DFT results

Rh3PbB (space group Pm-3m, #221) by r2SCAN → magnetic moment 0.00 μB/atom